Relaxed structures from a DFT study of interstitial Ti at the perfect 60° dislocation in Si (Fd-3m)

They can include metastable forms and reference structures, such as a clean host or a free molecule. Learned potentials proposed many of the starting structures, and made any amorphous part.

The defect in the dipole's cell (Si576Ti, charge +1, net moment 3 μB), relaxed in r2SCAN:
577
Lattice="18.2425 -18.9558 -1.0481 21.6862 18.9558 0.6063 0 0 15.3992" pbc="T T T"
Si 23.811 -0.416 -0.185
Si 25.953 0.42 -0.2
Si 17.629 -2.761 -0.061
Si 19.822 -16.201 0.008
Si 22.108 -15.402 0.021
Si 22.258 -5.931 0.049
Si 15.479 -3.594 0.008
Si 22.101 -3.567 -0.034
Si 24.309 -2.75 -0.016
Si 15.484 -15.434 0.063
Si 15.64 -13.083 0.135
Si 22.274 -13.034 0.071
Si 24.548 -12.271 0.112
Si 17.845 -12.25 0.088
Si 17.89 -9.891 0.107
Si 24.593 -9.877 0.108
Si 20.101 -9.087 0.082
Si 13.503 -6.824 0.147
Si 20.047 -6.725 0.051
Si 26.841 -6.651 0.121
Si 15.645 -5.946 0.087
Si 29.093 -3.308 0.138
Si 11.299 -3.176 0.144
Si 13.549 -9.141 0.175
Si 26.85 -9.077 0.167
Si 29.095 -5.762 0.185
Si 11.343 -9.851 0.348
Si 31.537 -2.637 0.346
Si 10.893 -0.928 0.331
Si 32.241 -0.33 0.433
Si 9.128 -6.137 0.484
Si 38.795 -0.427 0.509
Si 34.514 0.395 0.51
Si 6.912 -6.773 0.607
Si 9.143 -3.851 0.588
Si 34.952 2.73 0.724
Si 4.988 -2.742 0.757
Si 30.814 3.827 0.857
Si 33.124 6.8 0.88
Si 5.434 -0.408 0.969
Si 7.709 0.312 1.039
Si 1.145 0.412 0.972
Si 30.938 6.168 1.019
Si 29.085 0.782 1.117
Si 8.4 2.621 1.133
Si 28.597 9.877 1.143
Ti 28.648 5.377 1.233
Si 28.614 2.985 1.299
Si 10.842 3.289 1.342
Si 10.841 5.743 1.296
Si 26.382 6.854 1.342
Si 13.086 9.059 1.314
Si 26.395 9.165 1.301
Si 24.298 13.074 1.349
Si 17.673 5.91 1.433
Si 24.271 5.924 1.41
Si 13.093 6.633 1.36
Si 19.883 6.709 1.432
Si 19.832 9.072 1.401
Si 15.342 9.859 1.373
Si 22.042 9.88 1.377
Si 22.093 12.239 1.395
Si 15.389 12.254 1.369
Si 17.663 13.018 1.411
Si 24.455 15.424 1.418
Si 15.621 2.725 1.495
Si 22.301 2.743 1.541
Si 17.829 3.545 1.515
Si 24.45 3.577 1.475
Si 17.831 15.386 1.459
Si 20.116 16.186 1.473
Si 13.977 -0.454 1.675
Si 20.537 -0.416 1.727
Si 16.116 0.389 1.663
Si 22.714 0.402 1.733
Si 27.162 -0.319 1.753
Si 18.757 -15.399 1.944
Si 18.756 -3.569 1.881
Si 25.536 -3.508 1.943
Si 14.38 -2.803 1.928
Si 20.94 -2.763 1.869
Si 16.521 -16.24 1.967
Si 18.931 -13.04 2.002
Si 21.169 -12.239 1.997
Si 21.219 -9.872 2.006
Si 16.797 -9.097 2.037
Si 23.456 -9.084 2.023
Si 16.738 -6.743 2.013
Si 23.417 -6.705 1.986
Si 18.923 -5.929 1.968
Si 25.651 -5.891 2.023
Si 12.367 -3.898 2.049
Si 27.778 -2.628 2.002
Si 14.589 -12.262 2.073
Si 14.612 -9.924 2.098
Si 27.973 -9.923 2.111
Si 30.228 -6.622 2.135
Si 12.443 -6.179 2.125
Si 32.518 -5.884 2.242
Si 10.246 -9.139 2.317
Si 32.64 -3.497 2.279
Si 34.987 -2.765 2.345
Si 31.198 0.703 2.267
Si 10.236 -6.841 2.372
Si 35.504 -0.435 2.433
Si 8.124 -2.947 2.549
Si 37.772 0.379 2.453
Si 5.863 -5.957 2.556
Si 5.937 -3.631 2.65
Si 31.738 2.939 2.75
Si 33.95 3.609 2.662
Si 10.846 -0.894 2.776
Si 34.072 5.936 2.8
Si 2.189 -0.397 2.897
Si 4.477 0.407 2.937
Si 8.568 -0.666 2.959
Si 4.953 2.743 2.994
Si 7.299 3.465 3.06
Si 7.42 5.856 3.093
Si 29.765 6.906 3.058
Si 29.699 9.192 3.053
Si 9.708 6.597 3.197
Si 11.962 9.9 3.22
Si 25.3 9.946 3.224
Si 12.149 2.625 3.322
Si 27.651 3.731 3.348
Si 14.284 5.876 3.306
Si 27.532 6.121 3.325
Si 16.518 6.69 3.345
Si 23.171 6.73 3.326
Si 16.48 9.07 3.308
Si 23.131 9.085 3.295
Si 18.718 9.858 3.325
Si 18.771 12.226 3.334
Si 25.341 12.271 3.26
Si 21.011 13.029 3.331
Si 25.558 2.812 3.413
Si 14.396 3.493 3.384
Si 21.17 3.556 3.447
Si 20.992 5.914 3.367
Si 21.188 15.389 3.388
Si 23.431 16.222 3.372
Si 12.691 0.307 3.503
Si 18.988 2.745 3.462
Si 17.221 -0.425 3.631
Si 19.384 0.399 3.623
Si 23.929 -0.385 3.68
Si 26.099 0.5 3.685
Si 22.11 -3.552 3.815
Si 17.636 -2.767 3.796
Si 24.327 -2.736 3.837
Si 19.822 -16.197 3.858
Si 15.464 -15.432 3.897
Si 22.104 -15.395 3.871
Si 22.272 -13.029 3.92
Si 17.847 -12.25 3.937
Si 20.103 -9.084 3.93
Si 20.052 -6.718 3.897
Si 15.643 -5.954 3.944
Si 22.265 -5.921 3.897
Si 15.489 -3.6 3.853
Si 11.223 -2.993 3.859
Si 15.639 -13.079 3.977
Si 24.545 -12.267 3.959
Si 17.89 -9.889 3.955
Si 24.592 -9.875 3.956
Si 26.848 -9.078 4.016
Si 26.838 -6.653 3.97
Si 29.089 -5.768 4.031
Si 29.08 -3.318 3.982
Si 13.548 -9.178 4.057
Si 13.515 -6.868 4.052
Si 11.341 -9.896 4.205
Si 31.505 -2.648 4.186
Si 32.071 -0.316 4.213
Si 9.138 -6.085 4.325
Si 34.411 0.406 4.322
Si 9.136 -3.788 4.415
Si 38.807 -0.433 4.364
Si 6.92 -6.733 4.457
Si 5.014 -2.745 4.623
Si 34.92 2.733 4.556
Si 1.133 0.419 4.816
Si 30.806 3.787 4.763
Si 33.025 6.752 4.752
Si 5.535 -0.42 4.859
Si 30.819 6.079 4.911
Si 7.88 0.291 4.977
Si 8.433 2.626 4.994
Si 28.599 9.918 5.004
Si 26.393 9.197 5.128
Si 10.857 3.297 5.201
Si 10.847 5.747 5.151
Si 24.269 5.938 5.246
Si 13.096 6.635 5.211
Si 26.383 6.887 5.189
Si 13.087 9.059 5.165
Si 15.343 9.858 5.225
Si 22.044 9.879 5.229
Si 22.095 12.24 5.247
Si 15.391 12.25 5.222
Si 24.304 13.068 5.211
Si 15.61 2.724 5.343
Si 28.722 2.992 5.305
Si 24.443 3.587 5.331
Si 17.667 5.906 5.286
Si 19.878 6.705 5.289
Si 19.833 9.07 5.252
Si 17.664 13.013 5.261
Si 17.834 15.379 5.31
Si 24.471 15.422 5.282
Si 20.116 16.183 5.322
Si 22.297 2.751 5.383
Si 17.824 3.539 5.366
Si 13.844 -0.502 5.498
Si 16.01 0.376 5.498
Si 22.714 0.409 5.548
Si 20.55 -0.416 5.556
Si 18.762 -3.572 5.734
Si 20.944 -2.762 5.719
Si 27.249 -0.32 5.675
Si 16.505 -16.235 5.807
Si 18.749 -15.402 5.791
Si 21.167 -12.241 5.848
Si 23.416 -6.706 5.836
Si 18.932 -5.93 5.819
Si 12.293 -3.734 5.812
Si 25.54 -3.508 5.796
Si 14.38 -2.81 5.765
Si 18.927 -13.042 5.853
Si 14.603 -12.273 5.926
Si 21.217 -9.873 5.857
Si 16.804 -9.094 5.888
Si 23.456 -9.086 5.873
Si 16.748 -6.74 5.864
Si 12.389 -6.059 5.941
Si 25.651 -5.892 5.874
Si 27.787 -2.641 5.858
Si 14.633 -9.948 5.958
Si 27.974 -9.918 5.961
Si 30.228 -6.616 5.984
Si 32.517 -5.875 6.087
Si 32.639 -3.484 6.12
Si 10.243 -9.137 6.152
Si 10.223 -6.835 6.21
Si 34.985 -2.759 6.186
Si 35.465 -0.423 6.245
Si 31.372 0.655 6.219
Si 37.752 0.383 6.283
Si 5.878 -5.945 6.418
Si 8.185 -2.945 6.424
Si 29.094 0.885 6.392
Si 5.98 -3.618 6.518
Si 34.003 3.625 6.531
Si 31.817 2.937 6.627
Si 34.085 5.95 6.639
Si 2.169 -0.393 6.727
Si 4.439 0.417 6.748
Si 4.952 2.748 6.836
Si 29.713 6.858 6.843
Si 8.77 -0.722 6.918
Si 7.299 3.48 6.901
Si 7.418 5.866 6.938
Si 29.705 9.158 6.885
Si 9.708 6.604 7.046
Si 27.57 3.889 7.116
Si 27.512 6.171 7.072
Si 23.138 9.087 7.147
Si 11.962 9.904 7.07
Si 25.32 9.92 7.092
Si 25.36 12.257 7.117
Si 12.151 2.593 7.181
Si 14.392 3.482 7.238
Si 14.28 5.867 7.159
Si 21.006 5.913 7.217
Si 16.513 6.685 7.197
Si 23.188 6.734 7.18
Si 16.478 9.065 7.158
Si 18.715 9.855 7.176
Si 18.768 12.223 7.185
Si 21.007 13.025 7.181
Si 21.181 15.385 7.237
Si 23.416 16.227 7.213
Si 18.994 2.745 7.311
Si 25.559 2.791 7.252
Si 21.177 3.553 7.299
Si 17.221 -0.42 7.446
Si 12.753 0.279 7.427
Si 23.821 -0.404 7.515
Si 19.397 0.398 7.453
Si 25.96 0.441 7.501
Si 17.628 -2.762 7.639
Si 19.821 -16.201 7.706
Si 22.107 -15.402 7.72
Si 22.261 -5.927 7.748
Si 15.479 -3.596 7.708
Si 22.106 -3.561 7.666
Si 24.314 -2.741 7.684
Si 15.485 -15.433 7.762
Si 15.641 -13.082 7.836
Si 22.275 -13.034 7.77
Si 24.548 -12.271 7.811
Si 17.846 -12.25 7.789
Si 17.891 -9.89 7.807
Si 24.594 -9.876 7.808
Si 20.102 -9.086 7.781
Si 13.502 -6.83 7.846
Si 20.049 -6.723 7.75
Si 26.842 -6.65 7.82
Si 15.643 -5.948 7.788
Si 29.096 -3.307 7.838
Si 11.299 -3.177 7.844
Si 13.544 -9.147 7.876
Si 26.85 -9.076 7.866
Si 29.095 -5.761 7.884
Si 11.345 -9.877 8.046
Si 31.537 -2.638 8.045
Si 10.893 -0.929 8.032
Si 32.231 -0.33 8.138
Si 9.128 -6.137 8.185
Si 38.795 -0.427 8.208
Si 34.505 0.395 8.21
Si 6.914 -6.778 8.309
Si 9.144 -3.852 8.289
Si 34.953 2.73 8.422
Si 4.988 -2.742 8.46
Si 30.796 3.846 8.584
Si 33.031 6.774 8.583
Si 5.434 -0.408 8.671
Si 7.709 0.312 8.74
Si 1.145 0.413 8.671
Si 30.819 6.13 8.72
Si 29.048 0.912 8.84
Si 8.4 2.62 8.833
Si 28.598 9.872 8.847
Si 28.643 3.161 9.015
Si 10.842 3.289 9.042
Si 10.84 5.742 8.996
Si 26.432 6.822 9.036
Si 13.086 9.058 9.014
Si 26.399 9.141 9.007
Si 24.297 13.074 9.048
Si 17.672 5.909 9.134
Si 24.292 5.933 9.099
Si 13.092 6.632 9.06
Si 19.882 6.709 9.133
Si 19.833 9.071 9.101
Si 15.342 9.859 9.073
Si 22.044 9.878 9.078
Si 22.093 12.238 9.096
Si 15.389 12.253 9.069
Si 17.663 13.017 9.11
Si 24.455 15.424 9.117
Si 15.621 2.723 9.195
Si 22.306 2.744 9.239
Si 17.829 3.544 9.214
Si 24.455 3.582 9.171
Si 17.83 15.385 9.158
Si 20.116 16.186 9.173
Si 13.976 -0.457 9.375
Si 20.537 -0.416 9.425
Si 27.187 -0.297 9.446
Si 16.115 0.387 9.363
Si 22.714 0.403 9.431
Si 18.759 -15.399 9.643
Si 18.756 -3.569 9.58
Si 25.544 -3.5 9.641
Si 14.377 -2.807 9.627
Si 20.94 -2.763 9.568
Si 16.523 -16.24 9.665
Si 18.934 -13.039 9.7
Si 21.171 -12.238 9.696
Si 21.22 -9.87 9.705
Si 16.797 -9.097 9.737
Si 23.458 -9.081 9.722
Si 16.739 -6.744 9.713
Si 23.42 -6.702 9.685
Si 18.923 -5.929 9.667
Si 25.654 -5.885 9.721
Si 12.365 -3.905 9.748
Si 27.785 -2.611 9.697
Si 14.58 -12.261 9.768
Si 14.614 -9.925 9.796
Si 27.973 -9.923 9.81
Si 30.229 -6.622 9.833
Si 12.437 -6.187 9.824
Si 32.518 -5.884 9.941
Si 10.239 -9.159 10.007
Si 32.639 -3.499 9.977
Si 34.986 -2.766 10.043
Si 31.17 0.706 9.956
Si 10.231 -6.858 10.069
Si 35.503 -0.435 10.129
Si 8.124 -2.949 10.249
Si 37.772 0.378 10.151
Si 5.865 -5.963 10.257
Si 5.938 -3.635 10.351
Si 31.762 2.929 10.438
Si 33.963 3.614 10.363
Si 10.846 -0.897 10.477
Si 34.06 5.943 10.476
Si 2.188 -0.396 10.597
Si 4.476 0.408 10.637
Si 8.568 -0.667 10.66
Si 4.952 2.744 10.694
Si 29.725 6.832 10.693
Si 29.701 9.134 10.742
Si 7.299 3.465 10.76
Si 7.419 5.856 10.793
Si 27.564 6.038 10.923
Si 9.708 6.597 10.897
Si 11.961 9.9 10.92
Si 25.301 9.947 10.918
Si 12.149 2.623 11.022
Si 27.642 3.712 11.044
Si 14.284 5.875 11.006
Si 16.518 6.689 11.046
Si 23.183 6.726 11.019
Si 16.48 9.069 11.008
Si 23.134 9.082 10.996
Si 18.718 9.858 11.025
Si 18.771 12.226 11.033
Si 25.342 12.272 10.958
Si 21.01 13.028 11.031
Si 25.555 2.791 11.111
Si 14.396 3.492 11.084
Si 21.173 3.556 11.145
Si 21 5.913 11.063
Si 21.187 15.389 11.088
Si 23.429 16.223 11.07
Si 12.691 0.305 11.203
Si 18.99 2.745 11.161
Si 17.221 -0.426 11.33
Si 19.384 0.398 11.322
Si 23.922 -0.396 11.378
Si 26.089 0.483 11.372
Si 22.108 -3.557 11.514
Si 17.635 -2.768 11.495
Si 24.323 -2.743 11.536
Si 19.822 -16.197 11.558
Si 15.47 -15.434 11.597
Si 22.104 -15.394 11.57
Si 22.273 -13.029 11.62
Si 17.847 -12.251 11.633
Si 20.103 -9.085 11.629
Si 20.051 -6.721 11.596
Si 15.641 -5.957 11.642
Si 22.264 -5.924 11.596
Si 15.488 -3.602 11.552
Si 11.222 -2.997 11.558
Si 15.64 -13.08 11.667
Si 24.546 -12.267 11.658
Si 17.891 -9.891 11.654
Si 24.592 -9.875 11.656
Si 26.848 -9.077 11.715
Si 26.839 -6.653 11.669
Si 29.089 -5.766 11.729
Si 29.081 -3.316 11.676
Si 13.544 -9.182 11.754
Si 13.512 -6.872 11.751
Si 11.338 -9.905 11.899
Si 31.505 -2.645 11.883
Si 32.066 -0.312 11.893
Si 9.138 -6.092 12.021
Si 34.408 0.404 12.017
Si 9.136 -3.794 12.113
Si 38.806 -0.433 12.063
Si 6.925 -6.754 12.152
Si 5.013 -2.745 12.322
Si 34.929 2.729 12.252
Si 30.813 3.773 12.44
Si 33.013 6.743 12.437
Si 1.133 0.418 12.516
Si 5.535 -0.421 12.559
Si 30.803 6.065 12.577
Si 7.879 0.291 12.676
Si 8.433 2.626 12.693
Si 28.606 9.892 12.691
Si 26.387 6.892 12.757
Si 26.392 9.201 12.824
Si 10.857 3.297 12.9
Si 10.847 5.747 12.85
Si 24.28 5.933 12.945
Si 13.097 6.635 12.911
Si 13.087 9.059 12.865
Si 15.343 9.858 12.924
Si 22.045 9.878 12.928
Si 22.095 12.239 12.947
Si 15.391 12.25 12.921
Si 24.303 13.07 12.908
Si 15.61 2.723 13.042
Si 28.731 2.966 12.982
Si 24.446 3.577 13.025
Si 17.671 5.905 12.985
Si 19.883 6.705 12.985
Si 19.833 9.07 12.952
Si 17.664 13.013 12.961
Si 17.833 15.378 13.009
Si 24.47 15.424 12.98
Si 20.115 16.183 13.022
Si 22.297 2.749 13.083
Si 17.825 3.538 13.065
Si 13.843 -0.504 13.198
Si 16.01 0.374 13.198
Si 22.712 0.405 13.246
Si 20.548 -0.418 13.256
Si 18.76 -3.573 13.433
Si 20.943 -2.764 13.418
Si 27.237 -0.333 13.364
Si 16.507 -16.235 13.508
Si 18.75 -15.403 13.493
Si 21.166 -12.241 13.548
Si 23.415 -6.708 13.535
Si 18.931 -5.931 13.518
Si 12.291 -3.739 13.511
Si 25.537 -3.514 13.494
Si 14.378 -2.813 13.464
Si 18.926 -13.042 13.551
Si 14.611 -12.273 13.618
Si 21.216 -9.874 13.556
Si 16.804 -9.094 13.587
Si 23.455 -9.087 13.572
Si 16.747 -6.74 13.562
Si 12.385 -6.065 13.64
Si 25.65 -5.896 13.574
Si 27.785 -2.649 13.554
Si 14.632 -9.947 13.654
Si 27.974 -9.918 13.66
Si 30.228 -6.615 13.682
Si 10.234 -9.149 13.844
Si 32.516 -5.873 13.787
Si 32.639 -3.482 13.818
Si 10.217 -6.843 13.908
Si 34.985 -2.759 13.886
Si 35.465 -0.423 13.94
Si 31.382 0.647 13.908
Si 37.752 0.383 13.982
Si 5.88 -5.951 14.11
Si 8.186 -2.946 14.122
Si 29.1 0.859 14.061
Si 5.981 -3.622 14.214
Si 34.009 3.617 14.227
Si 31.822 2.934 14.303
Si 34.096 5.941 14.31
Si 2.168 -0.393 14.427
Si 4.438 0.418 14.447
Si 4.951 2.749 14.535
Si 29.709 6.832 14.523
Si 8.77 -0.723 14.617
Si 7.299 3.48 14.6
Si 7.418 5.866 14.638
Si 29.694 9.137 14.59
Si 27.407 6.191 14.68
Si 9.708 6.604 14.746
Si 27.535 3.86 14.751
Si 23.138 9.086 14.847
Si 11.962 9.905 14.769
Si 25.316 9.927 14.783
Si 25.359 12.262 14.813
Si 12.151 2.593 14.881
Si 14.392 3.483 14.937
Si 14.281 5.867 14.858
Si 21.01 5.914 14.915
Si 16.514 6.685 14.895
Si 23.194 6.733 14.877
Si 16.478 9.065 14.858
Si 18.715 9.855 14.875
Si 18.768 12.223 14.884
Si 21.006 13.025 14.88
Si 21.18 15.385 14.936
Si 23.416 16.226 14.913
Si 18.994 2.745 15.011
Si 25.536 2.764 14.958
Si 21.178 3.553 14.998
Si 17.221 -0.42 15.146
Si 12.754 0.279 15.126
Si 19.397 0.398 15.153
